formula; space group; system; theory; remark; result
tetragonal CaMg2Pd9; No. 123; -; mBEEF; -; density of states within about 0.4 eV of the Fermi energy 0.788 states/eV per atom
monoclinic K2AgAuS2; No. 12; (010) surface, 12.6 Å film; r2SCAN+D4; -; surface energy σ 0.28 J/m²
monoclinic MgZr3Pt2PdIn2; No. 8; -; HISS; -; density of states within about 0.4 eV of the Fermi energy 0.306 states/eV per atom
ScIn3Ti2Zn2N2; Fmmm; -; PET-OMat-S (machine-learned potential); -; largest normal-mode wavenumber at the simulation cell's Brillouin-zone center 566.6 cm^-1
tetragonal Mg2Sc3Hf; No. 123; neutral V_{Hf}, 24-atom cell; r2SCAN meta-GGA; -; density of states within about 0.4 eV of the Fermi energy 1.003 states/eV per atom
monoclinic NaO4I; No. 15; (001) surface, 5.9 Å film; DFT (PBEsol); -; ionization energy 8.20 eV
cubic Mg3ZnSe4; No. 215; Te_{Se}, 1 in 16; r2SCAN meta-GGA; -; substitution energy 0.89 eV
trigonal W2RuIr4Cu; No. 156; -; DFT (PBEsol); -; volume per atom 14.1 Å³ per atom
monoclinic MgBi2O4; No. 12; (010) surface, 5.0 Å film; HSE06 hybrid DFT; -; ionization energy 5.61 eV
Pd6AuIn5; Immm; (001) surface, 20.5 Å film; r2SCAN meta-GGA; -; density of states within about 0.2 eV of the Fermi energy 0.383 states/eV per atom
Ag4TeSe3S2; Cm; -; HSE06 hybrid DFT; doubtful: it includes the strain energy of another functional's geometry; mixing energy relative to Ag4TeSe5 and Ag4TeS5 in the I4/m structure -0.836 meV per atom
orthorhombic ZnAlNO; No. 26; Cl_{O}, 1 in 8; BEEF-vdW; doubtful: it includes the strain energy of another functional's geometry; substitution energy 4.88 eV